Calculated properties

| formula | symmetry | functional | result |
|---|---|---|---|
| orthorhombic MoNi5Ti6 | Immm | r²SCAN | Ti 3d partial density of states at the Fermi level per eV per Ti atom 1.29; Mo 4d partial density of states at the Fermi level per eV per Mo atom 0.33; Ni 3d partial density of states at the Fermi level per eV per Ni atom 0.69 |
| orthorhombic AsBa2GaTe5 | Pnma | r²SCAN+rVV10 | density-of-states mass of conduction electrons 0.70 m_e; effective density of states at the conduction band edge at 300 K 1.5e+19 cm^-3; energy of the next conduction band above the lowest one 0.00 eV; hole effective mass 2.8 m_e; density of states effective mass of holes 6.9 m_e; hole effective density of states (Nv) at 300 K 4.6e+20 cm^-3 |